First-principles data

amorphous indium gallium oxide with an atomic In:Ga ratio of 1:5, O atom (bonded to 3 Ga at 1.83 to 1.93 Å), defect-free, quenched sample 6 by LAK on r2SCAN geometries (remark: such values missed their lab check; a learned potential made the glass) => quadrupole coupling C_Q of ¹⁷O 4.85 MHz
amorphous gallium zinc oxide with an atomic Ga:Zn ratio of 2:1, O atom (bonded to 2 Ga and 1 Zn; 3.40 Å from the defect) at interstitial H (charge +1; as a hydroxyl; nearest metals Ga at 2.3 Å, Ga at 2.5 Å, Ga at 2.5 Å, Ga at 2.7 Å and Zn at 2.8 Å) by HSE06 on r2SCAN geometries (remark: such values missed their lab check; a learned potential made the glass; includes a lasting rearrangement of the glass) => quadrupole coupling C_Q of ¹⁷O 5.43 MHz
amorphous indium gallium oxide with an atomic In:Ga ratio of 2:1, O atom (bonded to 2 In and 1 Ga at 1.85 to 2.14 Å) (the higher in coupling of 2 such), defect-free, quenched sample 4 by r2SCAN with semicore states (remark: such values missed their lab check; a learned potential made the glass) => quadrupole coupling C_Q of ¹⁷O 4.84 MHz
amorphous In-Ga-Zn-O (In:Ga:Zn = 1:4:1), O atom (of a hydroxyl; neighbours In at 2.08 Å (which has 5 O), Ga at 2.13 Å (5 O), In at 2.36 Å (6 O); H at 0.965 Å; 0.97 Å from the defect) at interstitial H (charge -1; as a hydroxyl; nearest metals Ga at 2.5 Å, Ga at 2.7 Å, In at 2.7 Å, In at 2.7 Å and Zn at 2.8 Å) by LAK on r2SCAN geometries (remark: such values missed their lab check; a learned potential made the glass; metals trap two of the electrons, and in HSE06 such forms are almost never as stable as charge +1; includes a lasting rearrangement of the glass) => quadrupole coupling C_Q of ¹⁷O -6.68 MHz, field-gradient asymmetry η 0.56